Calculations on C14 Laves phase ScTc2 [P63/mmc] with DFT-r2SCAN yield a net magnetic moment of 0.0 μB/atom. Calculations on O4 Sn1 Sr2 [Cmce] with DFT-r2SCAN yield a net magnetic moment of 0.0 μB/atom.